{"formula": "eta-Mn3N2", "sg": "I4/mmm", "xc": "r²SCAN+rVV10", "theoretical band gap [eV]": 0.0}
{"formula": "TaMg₂N₂", "sg": "No. 164", "xc": "vdW-DF-cx", "calculated density [g/cc]": 6.86, "E_compound − E_competing phases [meV per atom]": 151, "total DOS at the Fermi energy [per eV per atom]": 0.31}
{"formula": "β-In₀.₂₅Ga₁.₇₅O₃/β-Al₁.₂₅In₀.₂₅Ga₀.₅O₃ interface, coherently strained to (001)-oriented β-Al₀.₂₅In₀.₂₅Ga₁.₅O₃", "xc": "a dielectric-dependent hybrid + SOC", "Ec(β-Al₁.₂₅In₀.₂₅Ga₀.₅O₃) - Ec(β-In₀.₂₅Ga₁.₇₅O₃) [eV]": 0.797, "theoretical band gap Eg of β-In₀.₂₅Ga₁.₇₅O₃ [eV]": 4.78, "theoretical band gap Eg of β-Al₁.₂₅In₀.₂₅Ga₀.₅O₃ [eV]": 5.82}
{"formula": "cubic Nb₃Sn (111) on tetragonal ZrO₂ (101)", "xc": "r²SCAN+rVV10", "minimum interfacial distance [angstrom]": 2.00, "interface dipole barrier [eV]": -0.420}
{"formula": "interface between Os (0001) and ZrN (110)", "xc": "r²SCAN+rVV10", "interfacial work of separation [J m-2]": 3.77, "work of adhesion (lesser of the work of separation and twice the metal surface energy) [J m-2]": 3.77, "Young's contact angle [deg]": 88.0, "interfacial distance [angstrom]": 2.32}
{"formula": "Pnma PtGe(001) on Fm-3m LiCl(100)", "xc": "r²SCAN+rVV10", "remark": "this method failed a lab check: work of separation", "interfacial work of separation [J m-2]": 0.238}
{"formula": "B2 CoHf", "case": "partner: MgO(001)", "xc": "r²SCAN+rVV10", "work of adhesion Wad on MgO(001) (r2SCAN+rVV10) [J m-2]": 1.66}
{"formula": "trigonal MgCl₂ (0001) on monoclinic MnPS₃ (001)", "xc": "r²SCAN+rVV10", "interfacial work of separation [J m-2]": 0.235, "minimum interfacial distance [angstrom]": 3.75, "interface dipole barrier [eV]": -0.0394}
{"formula": "Ni₂DySi", "sg": "No. 166", "xc": "DFT (r2SCAN)", "heat of formation [eV per atom]": -0.7}
{"formula": "a-Si₀.₆Y₀.₄O₁.₃₁N₀.₃₃/4H-SiC insulator-semiconductor interface", "xc": "r²SCAN with hybrid band edges", "remark": "a learned potential made the glass", "VBO (barrier for holes) [eV]": 1.44}
{"formula": "Cd₂BaP₂", "sg": "No. 164", "xc": "an estimate of the branch point (r²SCAN+rVV10)", "charge neutrality level above the VBM [eV]": 0.43}
{"formula": "L12 ThRh₃ (100) on cubic BaO (100)", "xc": "r²SCAN+rVV10", "minimum interfacial distance [angstrom]": 2.43, "interface dipole barrier [eV]": 2.53}
{"formula": "In0.75Al0.25As/In0.1875Al0.8125As0.3125Sb0.6875 on In0.75Al0.25As(001)", "xc": "HSE06 + SOC", "Ec(In₀.₁₈₇₅Al₀.₈₁₂₅As₀.₃₁₂₅Sb₀.₆₈₇₅) - Ec(In₀.₇₅Al₀.₂₅As) [eV]": 0.931, "Ev(In₀.₇₅Al₀.₂₅As) - Ev(In₀.₁₈₇₅Al₀.₈₁₂₅As₀.₃₁₂₅Sb₀.₆₈₇₅) [eV]": -0.379, "theoretical band gap Eg of In₀.₇₅Al₀.₂₅As [eV]": 0.851, "theoretical band gap Eg of In₀.₁₈₇₅Al₀.₈₁₂₅As₀.₃₁₂₅Sb₀.₆₈₇₅ [eV]": 1.40}
{"formula": "Pm-3m YPt3(100) on Fm-3m NaBr(100)", "xc": "r²SCAN+rVV10", "remark": "this method failed a lab check: work of separation", "interfacial work of separation [J m-2]": 0.891}
{"formula": "PtSeS/WTe₂ bilayer", "xc": "r²SCAN+rVV10 with HSE06 band edges", "remark": "unreliable, as it has next to no gap", "Ec(PtSeS) - Ec(WTe₂) [eV]": -0.815}
{"formula": "I-42d CuAlS2(110) on P-43m Cu3TaS4(110)", "xc": "r²SCAN+rVV10 with HSE06 band edges", "Ev(CuAlS₂) - Ev(Cu₃TaS₄) [eV]": -0.341, "Ec(CuAlS₂) - Ec(Cu₃TaS₄) [eV]": -0.0523}
{"formula": "cubic ZrRh₃ (110)/orthorhombic AlGaN₂ (100) [wurtzite (11-20)]", "xc": "r²SCAN+rVV10 with HSE06 band edges", "remark": "this method failed a lab check: a barrier's change between two metals on one substrate", "ΦBn [eV]": 2.11, "ΦBp [eV]": 2.28}
{"formula": "cubic CaF₂ (111) on rhombohedral MgAl₂Se₄ (0001), lattice match 2", "xc": "r²SCAN+rVV10 with HSE06 band edges", "Ev(CaF₂) - Ev(MgAl₂Se₄) [eV]": -4.12, "Ec(CaF₂) - Ec(MgAl₂Se₄) [eV]": 3.41}
{"formula": "cubic BN (110) on cubic C (110)", "xc": "r²SCAN+rVV10", "interfacial work of separation [J m-2]": 7.77, "minimum interfacial distance [angstrom]": 1.52}
{"formula": "Ta(110) on HfO2(210) (polar orthorhombic hafnia structure)", "xc": "r²SCAN+rVV10", "remark": "this method failed a lab check: a work of adhesion's change between two substrates", "interfacial work of separation [J m-2]": 1.88, "work of adhesion (lesser of the work of separation and twice the metal surface energy) [J m-2]": 1.88, "Young's contact angle [deg]": 110}
{"formula": "SiH on Sb2Te3", "xc": "r²SCAN+rVV10 with HSE06 band edges", "remark": "this method failed a lab check: barrier for holes", "Ev(Sb₂Te₃) - Ev(SiH) [eV]": 0.387}
{"formula": "Hf9CdSn2", "sg": "P4/mmm", "xc": "DFT-PBEsol", "net magnetization [μB/atom]": 0.0}
{"formula": "fcc Pt (110)/cubic Li₃Sb (110), lattice match 3", "xc": "r²SCAN+rVV10 with HSE06 band edges", "remark": "this method failed a lab check: a barrier's change between two metals on one substrate", "ΦBn [eV]": 0.754, "ΦBp [eV]": 0.275}
{"formula": "Fm-3m Al(100) on Fd-3m ZnAl2O4(110), fit 4", "xc": "r²SCAN+rVV10", "remark": "this method failed a lab check: work of separation", "interfacial work of separation [J m-2]": 1.38}